When tetragonal AlGa₂PSb₂ (I4̄m2) is calculated with BLYP (remark: doubtful: it includes the strain energy of another functional's geometry), the heat of formation is -0.27 eV/atom.
When Ta2WMoN4 (P3m1) is calculated with HSE06, the density of states within about 0.2 eV of the Fermi energy is 0.271 states/eV per atom.
When trigonal Hf₃FeMn₂Sb₆ (P3̄1m) is calculated with HSE06, the heat of formation is -0.42 eV/atom.
We ran vdW-DF2 on Mg2Cu3Zn3 (Amm2) (remark: doubtful: this method may have relaxed the cell to another structure than the given one) and found that its heat of formation is -0.08 eV/atom.
When rhombohedral Pb₃FeSeTe₃ (R3m) is calculated with SevenNet-l3i5 (machine-learned potential) (remark: not the ground state; without LO-TO splitting), the highest-frequency Γ mode without LO–TO splitting is 156 1/cm.
When tetragonal Al₂PdIr₂FeTi₂ (P4̄m2) (ε_biax = +2% in the (001) plane, all other strains zero) is calculated with r2SCAN, the minimum optical phonon frequency ω_min at the Γ point (imaginary modes negative) is 101.8 1/cm.
We ran LDA on monoclinic GaK₂BC₂ (C2/m) (remark: doubtful: it includes the strain energy of another functional's geometry) and found that its heat of formation is 0.41 eV/atom.
We ran r2SCAN on tetragonal AgCuMgSiSe₄ (I4̄) and found that its electron band mass is 0.16 m_e.